Calculated properties

* Ag3 Ba1 Ca1 O6 Sr1 in No. 8: DFT-PBEsol (remark: doubtful: the cell and its end members may not have kept one structure) mixing energy relative to BaSr2Ag3O6 and BaCa2Ag3O6 in the C2/m structure 0.643 meV atom⁻¹